{"formula": "otherwise clean Ge(001)-(2×1) surface", "case": "reaction SiCl3* → SiCl2* + Cl* (decomposition of an adsorbed fragment; the group's Cl moves to a surface Ge atom that is two bonds from its site, and its Si atom bonds to a surface Ge atom that is two bonds from its site) at the two atoms of one dimer (Ge-SiCl3 and Ge-Cl), A = 2.56 nm² per surface cell", "xc": "r²SCAN+rVV10", "remark": "this method missed its lab check on barriers; a state with two lone dangling bonds may have a lower, spin-polarized form; the saddle may be that of another motion", "activation energy [eV]": 1.21, "reverse activation energy [eV]": 0.84}
{"formula": "gallium monoarsenide", "case": "platinum atom occupying a gallium lattice site (Pt_{Ga}), charge -2, spin 1/2, about Cs symmetry, nucleus: As with 1 Pt at 2.42 Å and 3 Ga at 2.43 to 2.44 Å, 2.42 Å from the atom with the most spin", "xc": "PBEsol on HSE06 geometries", "remark": "rough, as it's sensitive to the k-mesh", "⁷⁵As nuclear quadrupole coupling constant [MHz]": -5.60}
{"formula": "amorphous In-Zn oxide (In:Zn = 1:3)", "case": "O atom (bonded to 1 In and 3 Zn; 2.96 Å from the defect) at an O vacancy with one H 3.9 Å away (charge -1; as H on metal; the missing O was bonded to 1 In and 3 Zn; the metals nearest to the vacant site are Zn at 1.5 Å, Zn at 1.7 Å, Zn at 1.8 Å, Zn at 2.6 Å and Zn at 2.9 Å)", "xc": "r2SCAN meta-GGA", "remark": "not checked against measurements; a learned potential made the glass; metals trap two of the electrons, and in HSE06 such forms are almost never as stable as charge +1; without the cell's charged background, about 0.2 eV higher per unit of positive charge; with the core hole its sign may differ", "O 1s XPS binding energy shift (initial-state approximation) referenced to the mean of all O sites in the defect-free film [eV]": 0.03, "initial-state ΔBE(O 1s) vs. the same atom without the defect [eV]": 0.06}
{"formula": "pre-reaction complex of the gas-phase protolysis Rh(NH2)F5 + NH3 → Rh(NH2)2F4 + HF", "case": "doublet spin state", "xc": "ωB97X-D3(BJ)", "remark": "spin-contaminated", "scissile Rh–F bond distance [Å]": 1.91, "MBO of the Rh–F bond that breaks in the reaction": 0.66, "scissile H–N bond distance [Å]": 1.02, "MBO of the H–N bond that breaks in the reaction": 0.93, "rhodium–nitrogen distance for the bond that the reaction forms [Å]": 3.10, "Mayer bond order of the Rh–N bond formed in the reaction": 0.03}
{"formula": "monoclinic hafnium(IV) oxide", "case": "lutetium–zirconium complex (Lu_{Hf}–Zr_{Hf}), charge 0, spin 1/2, about C1 symmetry, nucleus: Hf with 7 O at 2.04 to 2.20 Å, 2.11 Å from the atom with the most spin", "xc": "HSE06 hybrid DFT", "remark": "the isotropic part lacks core polarization", "isotropic hyperfine coupling constant of ¹⁷⁷Hf [MHz]": -19.9, "¹⁷⁷Hf anisotropic hyperfine parameter b (A∥ = a + 2b) [MHz]": -0.77}
{"formula": "layered hexagonal AlN co-doped with 16.7 cat% Mg and 16.7 cat% Hf, held flat", "case": "in-plane cell vectors of the wurtzite phase's (0001) plane scaled by +3% biaxial strain, one special quasi-random Al32Mg8Hf8N48 cell", "xc": "HSE06 on r²SCAN+rVV10 geometries", "remark": "not checked against measurements", "film energy relative to the wurtzite-type film [meV per formula unit]": 88.8}
{"formula": "adsorbed HCl on NiAl(110) (mixed Al/Ni termination, H precoverage 12.8 nm⁻²)", "case": "in-plane cell area 0.94 nm²", "xc": "RPBE//rev-vdW-DF2", "remark": "the same calculation in rev-vdW-DF2 missed its lab check on clean surfaces", "adsorption energy ΔE_ads (exothermic negative) [eV]": 0.03, "shift in adsorption energy vs. the clean surface (positive if weaker) [eV]": 0.03}
{"formula": "bare TiN film surface, (100) orientation", "case": "reaction InMe2* → InMe* + Me* (further dissociation; following InMe3 → InMe2* + Me*; the grafted In is bonded to one N of the surface), A = 1.16 nm² per surface cell", "xc": "transition-state theory on rev-vdW-DF2//r²SCAN+rVV10", "remark": "not checked against measurements; its electronic state is in doubt; the reference surface relaxed to a lower form", "log k (base 10, s⁻¹), 100 °C": 11.6, "log k (base 10, s⁻¹), 200 °C": 11.8, "log k (base 10, s⁻¹), 300 °C": 11.9, "log k (base 10, s⁻¹), 400 °C": 12.0}
{"formula": "amorphous SiO2 surface with OSiMe3 and OH coverages of 2.1 and 2.1 nm⁻², respectively", "case": "etch step (*O)3Si(OH) + HF(g) + HF(g) → (*O)3SiF + HF(g) + H2O(g) (HF replacing OH, with a second HF as the proton's relay), reaction site: Si, initial bonds to O: 1.60, 1.61, 1.62 and 1.65 Å, bond broken: 1.62 Å, cell area: 1.45 nm²", "xc": "HSE06-D3(BJ)//r²SCAN+rVV10", "remark": "not checked against measurements; one patch of a glass that a learned potential made; one site of one small amorphous model", "co-adsorption energy of the two reactant molecules (negative if bound) [eV]": -1.01, "energy of the separated products relative to the separated reactants [eV]": -0.07, "E(adsorbed products) − E(separated reactants) [eV]": -0.90, "ΔE for desorbing both volatile reaction products [eV]": 0.84}
{"formula": "aluminium nitride", "case": "boron–boron complex (B_{Al}–B_{Al}), charge +1, spin 1/2, about C1 symmetry, nucleus: Al with 4 N at 1.88 to 1.93 Å, 4.29 Å from the atom with the most spin", "xc": "DD-PBE0 on HSE06 geometries", "remark": "the isotropic part lacks core polarization", "isotropic ²⁷Al HFCC [MHz]": 16.1, "²⁷Al dipolar hyperfine coupling b (A∥ = a_iso + 2b) [MHz]": 2.78}
{"formula": "zincblende ZnS(110) surface with one H2S adsorbed per surface Zn atom and 1/3 of the molecules dissociated to SH + H", "case": "loss peak (mostly the scissor of SH2 bonded to Zn) in the infrared difference spectrum (after less before, reacting groups only, field normal to the surface, 20 cm-1 line width) of the step S-H* + HfCl4 → S-HfCl3* + HCl, in-plane cell area of 1.2 nm²", "xc": "r²SCAN+rVV10", "remark": "the product may have lower forms", "harmonic wavenumber [1/cm]": 1161}
{"formula": "gaseous GaCl2(NEtMe)", "case": "name: dichloro(ethylmethylamido)gallium", "xc": "G0W0@ωB97X-D3(BJ)//ωB97X-D3(BJ)", "remark": "not checked against measurements", "ionization energy of occupied level 8, counted from the highest, degenerate levels grouped [eV]": 13.4, "ionization energy of occupied level 9, counted from the highest, degenerate levels grouped [eV]": 14.3, "ionization energy of occupied level 10, counted from the highest, degenerate levels grouped [eV]": 15.2, "ionization energy of occupied level 11, counted from the highest, degenerate levels grouped [eV]": 16.1, "ionization energy of occupied level 12, counted from the highest, degenerate levels grouped [eV]": 17.0, "ionization energy of occupied level 13, counted from the highest, degenerate levels grouped [eV]": 19.8}
{"formula": "hexagonal lanthanum sesquioxide", "case": "nitrogen–silicon complex (N_{O}–Si_{La}), charge q = -2, host site O (CN 6, d(O–La) = 2.73 Å)", "xc": "r2SCAN meta-GGA", "remark": "such values missed their lab check", "ΔEB(O 1s) relative to the perfect crystal (initial state, mean of 2 atoms 1.9 Å from the defect centre) [eV]": 0.18, "initial-state O 1s core-level shift ΔEB with respect to the perfect crystal for the atom at 3.5 Å from the defect centre [eV]": -0.51, "initial-state O 1s core-level shift ΔEB with respect to the perfect crystal for the atom at 3.6 Å from the defect centre [eV]": -0.51, "initial-state O 1s BE shift vs. pristine bulk (one atom at 3.8 Å from the defect center, lower-valued of 2 distinct environments there) [eV]": -0.58, "initial-state ΔEB(O 1s) w.r.t. perfect crystal (one atom at r = 3.8 Å from defect center, higher-valued of 2 site types at this r) [eV]": -0.25, "initial-state O 1s core-level shift ΔEB with respect to the perfect crystal for the atom at 4.2 Å from the defect centre [eV]": -0.47}
{"formula": "zircon (ZrSiO4)", "case": "iron atom occupying a silicon lattice site (Fe_{Si})", "xc": "r²SCAN with HSE06 band edges", "remark": "such peaks were too low in GaN; this method missed its lab check on levels", "emission peak energy for radiative electron capture in charge state 0 [eV]": 2.91}
{"formula": "Ge_ad on free-standing ML h-BN", "xc": "r²SCAN+rVV10 + SOC", "remark": "the conduction band edge is a weakly bound state; such values missed their lab check", "(2+/1+) level's depth below the conduction band minimum [eV]": 7.02, "(1+/0) level's depth below the conduction band minimum [eV]": 4.53, "(0/1-) level's depth below the conduction band minimum [eV]": 0.81}
{"formula": "gaseous BF2Cl", "case": "name: chlorodifluoroborane", "xc": "G0W0@ωB97X-D3(BJ)//ωB97X-D3(BJ)", "ionization energy of occupied level 7, counted from the highest, degenerate levels grouped [eV]": 19.5}
{"formula": "InGaZnO4 in the amorphous phase", "case": "O atom (neighbours Zn at 1.94 Å (which has 3 O), Ga at 1.97 Å (5 O), Zn at 2.10 Å (5 O), In at 2.20 Å (6 O); 3.04 Å from the defect) at an O vacancy with one H 3.5 Å away (charge 0; as H on metal; the missing O was bonded to 1 In, 1 Ga and 2 Zn; the metals nearest to the vacant site are Zn at 1.6 Å, Ga at 2.1 Å, Zn at 2.2 Å, Zn at 2.2 Å and Zn at 3.6 Å)", "xc": "HSE06 on r²SCAN geometries", "remark": "not checked against measurements; a learned potential made the glass; this form is never the stable one in HSE06", "A_iso(¹⁷O) [MHz]": -13.1, "¹⁷O hyperfine coupling Axx (smallest-magnitude principal value) [MHz]": -7.1, "principal ¹⁷O HFCC (middle in magnitude) [MHz]": -7.3, "¹⁷O hyperfine coupling Azz (largest-magnitude principal value) [MHz]": -24.9}
{"formula": "CO2 on Si(100)-(2×1) where every dimer carries one NH2 on one atom and one H on the other, the NH2 always on the same side of the row", "case": "molecular adsorption, coverage 0.85 nm⁻²", "xc": "r²SCAN+rVV10", "remark": "at best metastable, as a reacted form is lower in r2SCAN+rVV10", "surface deformation energy [eV]": 0.02, "distortion energy of the adsorbate, E_dist,ads [eV]": 0.01, "interaction energy (E_int) of the distorted fragments, adsorbate and surface [eV]": -0.29, "non-local van der Waals contribution to the adsorption energy [eV]": -0.11, "change in zero-point energy upon adsorption [eV]": 0.02, "ω_max of the adsorbate (harmonic) [1/cm]": 2402}
{"formula": "gas-phase oxygen transfer Ru(cymene) + N2O → RuO(cymene) + N2", "case": "cymene: p-cymene", "xc": "ωB97X-D3(BJ) (ωB97X-V for some structures)", "entropy of reaction at 298 K and 1 bar [J/(mol K)]": -16.9, "zero-point energy correction to the reaction enthalpy [kJ mol⁻¹]": -0.3}
{"formula": "the reaction CH3OH* → CH3O* + H* on Sc/Si-terminated ScSi(010) (axes c < a < b)", "xc": "rev-vdW-DF2", "oxygen-hydrogen distance in the activated complex (bond being broken) [Å]": 1.34, "magnitude of the TS imaginary frequency with the slab atoms held fixed [1/cm]": 1146, "Bader charge on the adsorbate in the transition state (net) [e]": -0.62, "zero-point energy contribution to the forward activation barrier [eV]": -0.20}
{"formula": "diamond (carbon)", "case": "zirconium on a lattice site (Zr_{C}), neutral charge state", "xc": "HSE06 (partly with r²SCAN force constants) + T-matrix", "remark": "not checked against measurements; from a small supercell, whose images affect the defect strongly", "ν_res, lowest resonant scattering frequency of phonons, sharp or broad, from phase shifts [THz]": 5.6}
{"formula": "reaction Mo(CH2CHCH2)Cp(CO)2* → Mo(CH2CHCH2)Cp(CO)* + CO* on Mo(110) precovered with 11.4 O per nm²", "case": "in-plane cell area 1.75 nm²", "xc": "optB88-vdW//rev-vdW-DF2", "remark": "the same calculation in rev-vdW-DF2 missed its lab check on clean surfaces' barriers; the layer has a lower arrangement that the search missed; the layer rearranges into a higher form than its reference, and a lower one may exist; only an estimate, as no saddle converged", "transition-state energy relative to the gas-phase reactant [eV]": -0.14, "coverage-induced shift of the transition-state energy from its clean-surface value, both relative to the gas phase [eV]": 4.36}
{"formula": "a 4-atom Nb cluster on hydroxylated α-Al2O3(0001), with 15.3 bridging OH per nm²", "case": "unreacted with the surface", "xc": "rev-vdW-DF2", "remark": "the same calculation in r2SCAN+rVV10 missed its lab check; may include a change of the surface itself; rests on an intact structure that is metastable against reacting with the surface", "heaped or upright minus flat-lying energy difference [eV]": -0.20}
{"formula": "TiAl", "sg": "P4/mmm", "case": "L10 structure, in uniaxial strain normal to (100), lateral lattice held", "xc": "r2SCAN meta-GGA", "remark": "not checked against measurements; run without spin, though a magnetic state lies lower at the highest stress; approximate; only a few wavevectors were tested", "ideal strength (true stress, limited by phonon instability) [GPa]": 24.0, "relative elongation ΔL/L0 at the first loss of stability [%]": 20.4}